First-principles data

r²SCAN run on V_C near the interface of SiO₂ on polar 4H-SiC surfaces (interface model 3), 6.4 Å from the SiO₂/4H-SiC(0001) interface (Si face, interface 1), on the SiC side, site bonded to 4 Si (remark: one site in one model; shallow levels aren't counted) finished: stable charge with the Fermi level at the VBM of 4H-SiC = 2 e, stable charge with the Fermi level at the CBM of 4H-SiC = -2 e